| compound | system | method | remark | result |
|---|---|---|---|---|
| reduced-density amorphous InGaZnO<sub>4</sub> (ρ = 4.75 g cm⁻³) | O atom (bonded to 3 In; 3.41 Å from the defect) at an O vacancy (charge +2; the missing O was bonded to 1 In, 1 Ga and 1 Zn; nearest metals Ga at 2.1 Å, In at 2.5 Å, Zn at 2.5 Å, In at 3.3 Å and Ga at 3.4 Å) | LAK on r2SCAN geometries | such values missed their lab check; a learned potential made the glass | C_Q(¹⁷O) -4.11 MHz |
| amorphous InGaZnO_x (In/Ga/Zn molar ratio 1/1/4) | O atom (bonded to 1 Ga and 2 Zn; to 1 In, 1 Ga and 2 Zn without the defect; 2.67 Å from the defect) at an O vacancy (charge +2; the missing O was bonded to 1 In, 1 Ga and 1 Zn; nearest metals In at 2.2 Å, Zn at 2.3 Å, Ga at 2.8 Å, Zn at 3.1 Å and Zn at 3.4 Å) | HSE06 on r2SCAN geometries | such values missed their lab check; a learned potential made the glass | C_Q(¹⁷O) 4.64 MHz |
| amorphous InGaZnO_x (In/Ga/Zn molar ratio 2/1/1) | O atom (bonded to 2 In and 2 Ga; to 1 In and 2 Ga without the defect; 3.03 Å from the defect) at interstitial H (charge -1; as a hydroxyl; nearest metals Ga at 2.5 Å, Ga at 2.6 Å, In at 2.8 Å, Ga at 3.1 Å and Ga at 3.1 Å) | LAK on r2SCAN geometries | such values missed their lab check; a learned potential made the glass; it may ionize in a larger cell; metals trap two of the electrons, and in HSE06 such forms are almost never as stable as charge +1; includes a lasting rearrangement of the glass | C_Q(¹⁷O) 3.20 MHz |
| amorphous InGaZnO_x (In/Ga/Zn molar ratio 1/4/1) | O atom (bonded to 1 In and 2 Ga; 2.62 Å from the defect) at an O vacancy (charge +2; the missing O was bonded to 1 In and 2 Ga; nearest metals Ga at 2.1 Å, Ga at 2.3 Å, Ga at 2.5 Å, In at 2.9 Å and Ga at 2.9 Å) | DFT-r2SCAN | such values missed their lab check; a learned potential made the glass | C_Q(¹⁷O) 4.94 MHz; asymmetry parameter η of the electric field gradient tensor 0.57 |
| amorphous In-Ga-Zn oxide (In:Ga:Zn = 1:1:2) | O atom (bonded to 2 In and 2 Zn; 3.03 Å from the defect) at an O vacancy holding one H (charge -1; as H on metal; the missing O was bonded to 1 In, 1 Ga and 2 Zn; nearest metals Zn at 2.1 Å, In at 2.3 Å, Zn at 2.3 Å, Ga at 2.5 Å and Ga at 3.4 Å) | HSE06 on r2SCAN geometries | such values missed their lab check; a learned potential made the glass; metals trap two of the electrons, and in HSE06 such forms are almost never as stable as charge +1; includes a lasting rearrangement of the glass | C_Q(¹⁷O) 1.90 MHz |
| amorphous In-Zn oxide (In:Zn = 1:3) | O atom (bonded to 2 In and 2 Zn; 2.71 Å from the defect) at an O vacancy holding one H (charge -1; as H on metal; the missing O was bonded to 1 In and 3 Zn; nearest metals Zn at 1.5 Å, Zn at 2.0 Å, Zn at 2.1 Å, In at 2.1 Å and In at 3.5 Å) | HSE06 on r2SCAN geometries | such values missed their lab check; a learned potential made the glass; it may ionize in a larger cell; metals trap two of the electrons, and in HSE06 such forms are almost never as stable as charge +1 | C_Q(¹⁷O) -1.73 MHz |
| amorphous InGaZnO_x (In/Ga/Zn molar ratio 3/1/2) | O atom (bonded to 3 In and 1 Zn; 4.00 Å from the defect) at an O vacancy (charge +2; the missing O was bonded to 2 In and 1 Ga; nearest metals In at 2.2 Å, In at 2.5 Å, Ga at 3.0 Å, Ga at 3.1 Å and In at 3.3 Å) | LAK on r2SCAN geometries | such values missed their lab check; a learned potential made the glass; includes a lasting rearrangement of the glass | C_Q(¹⁷O) 1.77 MHz |